First-principles data

When a neutral cadmium monovacancy (V$_{\mathrm{Cd}}$) (site 2 of 4) in Cd$_{4}$ZnSeTe$_{4}$ (Cm, #8) (30-atom host supercell, chemical potentials taken from the elemental phases) is calculated with r2SCAN+rVV10, the E$_{form}$ is 2.92 eV.
When PtIrCu$_{2}$Al$_{6}$ (Cm, #8) is calculated with PBEsol, the lattice constant a is 7.173 Å, the b lattice parameter is 4.142 Å, the c-axis lattice parameter is 10.19 Å, the ρ is 7.420 g/cm3, the mean distance to the closest neighbouring atom is 2.487 Å and the mean interatomic distance between iridium and its 11 nearest neighbouring atoms is 2.654 Å.
We ran SCAN+rVV10 on Cr2AsPS8 (Cm) and found that its ΔH$_{f}$ is -0.59 eV/atom.
We ran MACE-MPA-0+D3(BJ) (machine-learned potential) on LuHOSe (P2$_{1}$/m, #11) (remark: without LO-TO splitting) and found that its highest phonon wavenumber at q = 0 (without LO–TO splitting) is 3227 1/cm.
We ran HSE06 on CrAg3Se4 (P-43m) and found that its maximum site-projected spin moment is 2.676 μB.
We ran HSE06 on a neutral silver monovacancy (V$_{\mathrm{Ag}}$) (site 3 of 3) in Ag$_{3}$Al$_{5}$ (P4mm, #99) (32-atom host supercell) and found that its mean density of states in a window of roughly ±0.4 eV centred on E$_{F}$ is 0.260 states/eV per atom.
When the (110) surface of YZrN2 (P4/mmm) (9.4 Å film) is calculated with PBEsol, the surface formation energy is 1.25 J/m².
When a (100) slab of BaMg$_{5}$Ga$_{2}$ (Immm, #71) (11.2 Å thin film) is calculated with PBEsol, the calculated E$_{gap}$ is 0.00 eV.
We ran r2SCAN on a (010) slab of Pd$_{5}$Zn$_{6}$ (C2/m, #12) (12.8 Å thin film) and found that its mean density of states in a window of roughly ±0.2 eV centred on E$_{F}$ is 0.292 states/eV per atom.
We ran PBEsol on Li substituting for Ti in TiIrSi (Pnma) (1 in 8) and found that its mean density of states in a window of roughly ±0.4 eV centred on E$_{F}$ is 0.608 states/eV per atom.
When the (10-10) surface of Li3NdBi2 (P-3m1) (8.1 Å film) is calculated with PBEsol, the electron work function is 3.78 eV.
We ran r2SCAN on a neutral indium antisite on the tantalum site (In$_{\mathrm{Ta}}$) in TaNi$_{6}$In (P4/mmm, #123) (32-atom host supercell, chemical potentials taken from the elemental phases) and found that its E$_{form}$ is 1.57 eV.